Relaxed structures from a DFT study of these cases:
- an O vacancy with added 2 F near the interface of Si4O5N2 on Si(001)
- an O vacancy near the interface of Si4O5N2 on Si(001)

They can include metastable forms and reference structures, such as a clean host or a free molecule. Learned potentials proposed many of the starting structures, and made any amorphous part.

A periodic cell (F2H6N22O53Si154), relaxed in r2SCAN:
237
Lattice="11.5491 0 0 0 11.5491 0 -0.5436 -0.5228 28.8671" pbc="T T T"
O 10.896 7.347 0.122
O 3.293 11.326 0.335
O 0.389 11.355 0.309
Si 9.288 3.84 0.542
Si 10.295 11.415 0.513
O 5.11 6.035 0.585
Si 4.547 7.553 0.645
Si 4.937 11.264 0.628
Si 2.169 3.566 0.673
Si 5.155 3.283 0.832
Si 9.47 7.471 1.002
Si 2.254 7.598 1.033
Si 1.837 11.358 1.131
Si 9.556 1.795 1.808
O 5.556 8.083 1.813
Si 5.456 5.245 2.023
Si 1.791 5.533 2.039
Si 9.555 9.588 1.98
Si 5.476 1.463 2.142
Si 1.831 1.83 2.248
Si 9.402 5.52 2.201
Si 5.537 9.669 2.279
Si 1.814 9.434 2.394
Si 7.58 1.723 3.262
Si 11.345 1.859 3.418
Si 7.399 5.602 3.387
Si 11.404 5.56 3.436
Si 7.613 9.654 3.394
Si 3.653 5.566 3.513
Si 11.339 9.461 3.531
Si 3.693 1.724 3.642
Si 3.696 9.571 3.74
Si 7.5 3.656 4.726
Si 7.503 7.603 4.693
Si 7.583 -0.063 4.822
Si 11.359 7.501 4.818
Si 11.362 11.453 4.797
Si 3.703 3.689 4.92
Si 11.379 3.702 4.865
Si 3.703 7.519 4.875
Si 3.647 11.447 5.062
Si 9.409 7.534 6.133
Si 9.475 -0.104 6.203
Si 1.75 3.682 6.241
Si 5.652 3.674 6.216
Si 9.415 3.701 6.165
Si 1.741 7.536 6.188
Si 5.648 7.555 6.179
Si 5.664 11.43 6.232
Si 1.672 -0.113 6.263
Si 5.656 5.63 7.549
Si 9.428 5.633 7.535
Si 1.716 9.473 7.541
Si 9.449 9.476 7.514
Si 1.734 1.782 7.622
Si 5.638 1.772 7.604
Si 9.458 1.796 7.58
Si 1.753 5.631 7.576
Si 5.628 9.478 7.553
Si 3.691 1.755 8.933
Si 3.706 5.634 8.912
Si 7.546 5.639 8.939
Si 11.363 5.636 8.921
Si 3.66 9.491 8.874
Si 7.546 9.486 8.916
Si 11.365 9.482 8.908
Si 7.547 1.766 8.963
Si 11.372 1.781 8.966
Si -0.163 -0.165 10.316
Si 3.677 -0.175 10.289
Si 7.538 -0.167 10.328
Si -0.162 3.706 10.293
Si 3.696 3.687 10.265
Si 7.54 3.707 10.276
Si -0.161 7.584 10.277
Si 3.673 7.59 10.258
Si 7.545 7.577 10.286
Si 1.78 3.666 11.64
Si 5.617 3.713 11.623
Si 9.456 3.671 11.619
Si 5.596 7.646 11.615
Si 9.478 7.607 11.636
Si 1.779 -0.179 11.689
Si 5.582 -0.172 11.673
Si 9.472 -0.164 11.691
Si 1.762 7.552 11.661
Si 9.507 5.63 12.872
Si 5.54 5.7 12.886
Si 1.763 1.756 13.049
Si 5.598 1.78 12.979
Si 9.454 1.776 13.028
Si 1.769 5.587 12.983
Si 1.82 9.451 13.086
Si 5.638 9.495 13.119
Si 9.472 9.481 13.092
Si 7.535 5.775 14.064
Si -0.187 5.464 14.296
Si -0.185 1.702 14.409
Si 7.502 1.728 14.357
Si 3.72 1.837 14.385
Si 3.687 5.678 14.361
Si -0.125 9.408 14.422
Si 3.732 9.435 14.53
Si 7.577 9.6 14.53
Si 7.352 3.849 15.293
Si -0.053 7.377 15.623
Si 7.561 7.526 15.637
Si 3.819 -0.08 15.723
Si -0.178 -0.227 15.792
Si -0.238 3.589 15.823
Si 3.631 3.784 15.776
Si 3.713 7.477 15.944
Si 7.646 -0.011 16.021
H 1.796 1.833 16.718
Si 9.098 3.786 16.747
Si 1.823 0.335 16.807
Si 5.649 4.429 16.811
Si 9.539 7.034 16.803
Si 5.773 6.782 16.955
Si 1.711 4.334 17.1
Si 1.706 6.809 17.096
Si 5.615 -0.006 17.273
Si 9.66 -0.13 17.461
N 9.36 5.343 17.454
O 8.329 2.725 17.798
O 5.429 10.148 18.168
O 9.345 10.078 18.318
N 5.651 1.373 18.398
O 6.095 3.966 18.36
O 6.232 6.908 18.532
N 9.764 7.541 18.477
O 10.129 0.961 18.591
Si 6.919 2.585 18.619
O 1.388 7.433 18.591
O 1.867 3.795 18.662
Si 9.538 5.968 18.981
Si 1.828 0.026 19.074
O 3.387 8.766 19.366
Si 9.349 8.9 19.434
N 3.537 -0.07 19.495
Si 4.425 9.994 19.464
N 1.015 10.173 19.507
F 11.076 5.307 19.625
Si 1.773 8.631 19.645
Si 4.511 1.328 19.749
N 0.974 1.395 19.77
Si 7.052 7.023 19.918
Si 1.823 2.848 19.995
N 7.749 8.593 20.013
Si 10.832 1.099 20.079
O 7.39 2.282 20.128
N 8.393 5.824 20.178
N 3.414 2.483 20.546
O 10.308 9.002 20.717
O 7.515 -0.357 20.766
O 5.36 9.692 20.757
O 10.067 2.299 20.913
O 10.722 -0.203 20.971
H 6.07 6.786 20.974
Si 6.962 9.696 21.044
O 0.914 3.685 21.104
O 1.149 8.446 21.118
Si 0.142 9.923 21.075
Si 7.003 1.121 21.221
Si 0.326 5.16 21.166
F 1.614 6.035 21.18
N 5.322 1.136 21.301
Si 8.868 5.514 21.801
Si 3.829 1.557 22.047
H 2.865 0.458 22.063
N 10.605 5.713 22.105
O 8.532 4.009 22.235
Si 9.196 2.521 22.278
O 7.923 1.528 22.486
O 7.999 6.59 22.62
O 7.25 9.209 22.58
O 0.769 10.45 22.558
Si 7.16 7.781 23.337
O 5.576 7.398 23.385
O 3.923 2.023 23.61
O 10.121 2.392 23.58
H 1.606 5.919 23.744
Si 10.867 6.201 23.766
O 10.617 7.801 23.941
Si 1.048 10.869 24.079
N 0.829 5.61 24.328
O 2.534 -0.086 24.413
H 7.042 4.33 24.4
O 3.17 8.044 24.356
O 0.049 0.493 24.593
O 9.623 5.524 24.551
Si 4.659 7.505 24.714
Si 3.572 1.053 24.911
Si 10.513 1.619 24.94
N 7.773 7.74 24.937
N 0.837 9.442 25.045
N 7.064 4.944 25.202
Si 10.848 8.759 25.251
O 4.925 0.325 25.429
O 4.559 6.024 25.406
Si 8.323 6.086 25.358
O 9.741 9.911 25.428
Si 2.147 8.5 25.558
O 9.231 0.921 25.654
N 5.33 8.639 25.822
O -0.476 2.748 25.947
Si 1.312 5.583 26.005
Si 7.012 8.846 26.047
N 7.248 10.566 26.035
O 3.009 1.977 26.117
Si 5.691 5.148 26.201
O 1.843 7.084 26.309
Si 8.883 11.013 26.259
O 2.431 4.487 26.423
O 10.853 7.848 26.588
O 2.909 9.428 26.632
Si 5.921 -0.053 26.665
N 5.062 3.676 26.817
Si 3.364 3.297 27.019
N -0.056 5.238 26.985
N 8.807 6.163 26.977
Si 4.397 9.139 27.165
O 6.494 1.314 27.33
Si -0.421 3.586 27.319
O 6.245 6.055 27.442
Si 10.411 6.509 27.394
O 7.403 8.398 27.567
N 5.066 10.565 27.877
O 9.205 10.973 27.854
Si 6.045 2.76 27.951
Si 7.575 6.818 27.98
O 0.664 2.845 28.247
O 9.802 3.528 28.208
O 4.313 7.926 28.217
O 7.368 3.482 28.538
H 1.174 7.317 28.552
N 3.151 2.982 28.734

A periodic cell (F2H6N22O53Si154), relaxed in HSE06:
237
Lattice="11.5491 0 0 0 11.5491 0 -0.5436 -0.5228 28.8671" pbc="T T T"
O 10.886 7.32 0.199
O 3.293 11.321 0.346
O 0.38 11.353 0.333
Si 10.288 11.423 0.53
Si 9.282 3.824 0.594
O 5.13 6.025 0.611
Si 4.934 11.247 0.632
Si 2.19 3.546 0.675
Si 4.562 7.537 0.673
Si 5.176 3.273 0.847
Si 9.441 7.459 1.029
Si 2.264 7.58 1.048
Si 1.836 11.348 1.139
Si 9.554 1.785 1.846
O 5.548 8.071 1.854
Si 5.455 5.233 2.048
Si 1.792 5.515 2.043
Si 9.539 9.587 1.986
Si 5.479 1.446 2.15
Si 9.373 5.514 2.236
Si 1.835 1.82 2.254
Si 5.524 9.661 2.295
Si 1.808 9.421 2.396
Si 7.575 1.713 3.279
Si 11.351 1.858 3.429
Si 7.381 5.596 3.422
Si 11.398 5.556 3.435
Si 7.604 9.654 3.403
Si 3.643 5.559 3.521
Si 11.33 9.454 3.528
Si 3.695 1.719 3.645
Si 3.682 9.566 3.748
Si 7.491 3.645 4.74
Si 7.493 7.605 4.705
Si 7.576 -0.068 4.831
Si 11.352 7.495 4.816
Si 11.361 11.447 4.791
Si 3.698 3.683 4.923
Si 11.376 3.704 4.868
Si 3.694 7.513 4.879
Si 3.638 11.444 5.062
Si 9.403 7.53 6.133
Si 9.476 -0.107 6.194
Si 1.745 3.683 6.239
Si 5.642 3.67 6.22
Si 9.41 3.699 6.162
Si 1.732 7.533 6.187
Si 5.638 7.555 6.184
Si 5.654 11.424 6.227
Si 1.663 11.434 6.258
Si 5.649 5.627 7.548
Si 9.419 5.629 7.534
Si 1.708 9.474 7.532
Si 5.618 9.48 7.549
Si 9.446 9.477 7.503
Si 1.724 1.782 7.612
Si 5.625 1.766 7.592
Si 9.457 1.793 7.566
Si 1.746 5.629 7.576
Si 3.681 1.755 8.915
Si 7.54 1.758 8.931
Si 3.7 5.635 8.908
Si 7.536 5.633 8.938
Si 11.354 5.634 8.917
Si 3.649 9.498 8.862
Si 7.543 9.492 8.898
Si 11.358 9.487 8.896
Si 11.365 1.782 8.953
Si 3.692 3.681 10.249
Si 3.665 7.6 10.241
Si -0.171 -0.16 10.301
Si 3.662 -0.167 10.272
Si 7.531 -0.157 10.304
Si -0.17 3.7 10.283
Si 7.529 3.681 10.254
Si -0.17 7.59 10.259
Si 7.539 7.587 10.262
Si 5.573 -0.157 11.64
Si 9.438 3.647 11.597
Si 1.778 3.663 11.619
Si 5.612 3.687 11.607
Si 1.753 7.566 11.636
Si 9.467 7.614 11.611
Si 5.593 7.67 11.585
Si 1.768 -0.166 11.674
Si 9.46 -0.15 11.666
Si 9.483 5.618 12.812
Si 5.563 5.703 12.81
Si 1.77 5.595 12.938
Si 1.752 1.763 13.042
Si 5.574 1.762 12.989
Si 9.449 1.768 13.035
Si 1.812 9.466 13.062
Si 5.629 9.53 13.085
Si 9.451 9.501 13.055
Si 7.528 5.789 14.024
Si -0.21 5.436 14.206
Si 3.726 5.681 14.26
Si -0.18 1.717 14.421
Si 7.487 1.723 14.356
Si 3.687 1.821 14.405
Si -0.15 9.429 14.371
Si 3.731 9.466 14.496
Si 7.562 9.633 14.497
Si 7.328 3.862 15.247
Si -0.114 7.359 15.473
Si 7.554 7.559 15.58
Si 3.634 3.827 15.697
Si -0.179 -0.23 15.784
Si 3.751 -0.092 15.78
Si -0.255 3.631 15.803
Si 3.788 7.471 15.818
Si 7.629 -0.009 16.037
Si 9.064 3.859 16.706
Si 5.637 4.454 16.771
Si 1.725 6.921 16.835
Si 9.518 7.088 16.752
H 1.737 1.7 16.942
Si 5.816 6.801 16.947
Si 1.763 0.202 16.971
Si 1.73 4.393 17.009
Si 5.584 -0.026 17.287
N 9.255 5.433 17.379
Si 9.688 -0.053 17.458
O 8.306 2.761 17.739
O 1.431 8.032 18.02
O 5.371 10.129 18.181
O 6.051 3.952 18.312
N 5.654 1.355 18.4
N 9.806 7.607 18.415
O 9.491 10.198 18.413
O 10.225 1.093 18.53
O 2.036 3.684 18.461
O 6.316 6.967 18.511
Si 6.909 2.598 18.573
Si 9.618 5.995 18.916
Si 1.854 -0.019 19.302
F 10.967 5.29 19.423
Si 9.412 8.931 19.414
Si 1.792 8.452 19.531
O 3.412 8.7 19.514
Si 4.433 9.962 19.521
N 3.567 -0.083 19.578
Si 4.545 1.338 19.766
N 1.045 1.497 19.885
Si 1.925 3.036 19.948
Si 7.145 7.083 19.904
Si 10.873 1.318 20.02
N 7.823 8.678 20.012
N 1.178 10.037 19.978
O 7.415 2.313 20.072
N 8.495 5.943 20.154
O 1.228 7.162 20.372
N 3.477 2.531 20.533
O 10.398 9.046 20.741
O 7.562 -0.29 20.839
O 1.252 4.269 20.808
O 5.423 9.714 20.774
O 10.635 0.004 20.917
O 10.155 2.485 20.887
H 6.147 6.868 20.953
Si 7.021 9.752 21.069
Si 7.05 1.209 21.221
Si 0.854 5.81 21.244
Si -0.069 10.206 21.157
N 5.368 1.187 21.315
Si 9.106 5.687 21.749
Si 3.873 1.623 22.046
H 2.899 0.528 22.057
N 10.85 5.915 22.078
O 8.727 4.191 22.216
Si 9.282 2.682 22.261
F 2.011 6.032 22.333
O 7.983 1.713 22.437
O 8.153 6.721 22.564
O 7.296 9.258 22.598
O 0.587 10.356 22.645
Si 7.236 7.809 23.326
O 5.65 7.41 23.385
O 3.955 2.04 23.621
O 10.173 2.416 23.57
H 1.523 5.267 23.83
Si 10.95 6.153 23.809
O 10.752 7.746 24.117
Si 1.016 10.874 24.153
O 2.51 -0.052 24.363
H 7.081 4.36 24.388
O 3.223 8.063 24.367
N 0.764 5.386 24.485
O 9.615 5.524 24.488
O 0.041 0.52 24.618
Si 4.71 7.498 24.704
Si 3.579 1.056 24.904
N 7.82 7.75 24.937
Si 10.494 1.652 24.951
N 0.881 9.465 25.121
N 7.103 4.951 25.205
Si 8.365 6.094 25.348
O 4.902 0.284 25.432
O 4.604 6.018 25.391
Si 10.905 8.75 25.382
O 9.786 9.902 25.503
O 9.215 0.909 25.617
Si 2.196 8.483 25.571
N 5.368 8.616 25.837
O 11.004 2.759 26.002
Si 7.046 8.837 26.05
N 7.262 10.558 26.043
O 3.033 1.987 26.11
Si 1.317 5.551 26.087
Si 5.727 5.143 26.198
O 1.837 7.072 26.288
Si 8.891 11.019 26.278
O 2.472 4.498 26.502
Si 5.915 -0.076 26.664
O 2.954 9.388 26.661
N 5.092 3.675 26.827
O 10.907 7.896 26.751
Si 3.398 3.288 27.041
N 8.857 6.176 26.971
N -0.027 5.24 27.105
Si 4.443 9.103 27.186
O 6.471 1.299 27.318
Si -0.42 3.585 27.378
O 6.285 6.039 27.443
Si 10.441 6.516 27.471
O 7.436 8.39 27.567
N 5.085 10.542 27.892
O 9.2 11.029 27.873
Si 6.06 2.746 27.955
Si 7.61 6.81 27.969
O 0.694 2.814 28.245
O 4.355 7.904 28.248
O 9.844 3.532 28.317
O 7.398 3.434 28.537
H 1.191 7.297 28.566
N 3.177 2.957 28.748
